Calculated properties

Calculations on the band of the O-H stretch of OH bonded to Si (one mode per cell) at the reacting site after the step Hf-O-H* + TiCl4 → Hf-O-TiCl3* + HCl (earlier: HfCl4 binds at O-H and loses Cl as HCl, then H2O replaces the grafted group's Cl with OH, releasing HCl (three times)) on α-cristobalite SiO2(101) with 4.9 single silanols per nm² (1.6 nm² cell) with DFT-PBEsol (remark: not checked against measurements; the product may have lower forms) yield an IR intensity per cell with the field normal to the surface of 1.7 km/mol.